DFT results

Crystal  Space group  System  Theory  Result  experiment
Mg2ScSn intermetallic  P4/mmm, #123  under an applied pressure of 2 GPa  hybrid DFT (HSE06)  lowest zone-center optical phonon frequency (negative if imaginary) 150.9 1/cm  -
Cd4HgTe5  R3m  +1.5% shear strain between [11-20] and [0001]  PET-MAD-S 1.6 (machine-learned potential)  lowest zone-center optical phonon frequency (negative if imaginary) 14.92 1/cm  -
B2 CoAl  -  biaxially strained by +3% in the (111) plane  MACE-MPA-0 (machine-learned potential)  lowest zone-center optical phonon frequency (negative if imaginary) 239.1 1/cm  -
SrCuBiF (strontium copper bismuth fluoride)  P4/nmm, #129  -  DFT-PBEsol  lowest zone-center optical phonon frequency (negative if imaginary) 46.27 1/cm  -
Ga3AlAs2Sb2  R3m, #160  uniaxial strain ∥ [1-100]: +1%  MACE-MPA-0 (machine-learned potential)  lowest zone-center optical phonon frequency (negative if imaginary) 40.58 1/cm  -
BaAl2O4  P6322  +3.6% shear strain between [1-100] and [0001]  DFT (r2SCAN)  lowest zone-center optical phonon frequency (negative if imaginary) 51.65 1/cm; ε∞ (isotropic average) 2.853; polarization-averaged long-wavelength refractive index 1.689  unstrained BaAl2O4 (P63): refractive index = 1.683 (at 589 nm)
PtNiGeSi  Pmm2, #25  under an applied pressure of 7.5 GPa  DFT (r2SCAN)  lowest zone-center optical phonon frequency (negative if imaginary) 136.2 1/cm  -
V2CPb  P63/mmc  -  DFT (r2SCAN)  lowest zone-center optical phonon frequency (negative if imaginary) 45.81 1/cm  -
Y2MnRe3Al4C2  Fmmm, #69  lattice fixed to that of Y2MnFe3Al4C2  MACE-MPA-0 (machine-learned potential)  lowest zone-center optical phonon frequency (negative if imaginary) -27.57 1/cm  -
As4S3O  P1, #1  biaxially strained by -3% in the (001) plane  PET-OMAD-S+D3(BJ) (machine-learned potential)  lowest zone-center optical phonon frequency (negative if imaginary) 34.05 1/cm  -
Zn3Al  I4/mmm  -  HISS  lowest zone-center optical phonon frequency (negative if imaginary) 107.2 1/cm  -
rhombohedral BiAlO3  R3c, #161  +4.5% [1-100]/[11-20] shear strain  DFT-PBEsol  lowest zone-center optical phonon frequency (negative if imaginary) 78.02 1/cm; ε∞ (isotropic average) 6.220; polarization-averaged long-wavelength refractive index 2.494  -
BeO  P42/mnm  +3% uniaxial strain along [100]  DFT (LDA)  lowest zone-center optical phonon frequency (negative if imaginary) 189.2 1/cm; ε∞ (isotropic average) 3.022; polarization-averaged long-wavelength refractive index 1.738  unstrained BeO (bromellite (wurtzite type), P63mc): refractive index = 1.719 (at 589 nm); unstrained BeO (wurtzite, P63mc): electronic permittivity = 3
LiNi7 intermetallic  Fm-3m, #225  lattice fixed to that of PtNi7  PET-OMat-S (machine-learned potential)  lowest zone-center optical phonon frequency (negative if imaginary) 122.8 1/cm  -
Hg2GeTe4  I-4, #82  -  DFT-PBEsol  lowest zone-center optical phonon frequency (negative if imaginary) 33.88 1/cm  -
RbLiTeF6  P312, #149  -  DFT-PBEsol  lowest zone-center optical phonon frequency (negative if imaginary) -87.40 1/cm; ε∞ (isotropic average) 2.224; polarization-averaged long-wavelength refractive index 1.491; extraordinary minus ordinary refractive index -0.047  -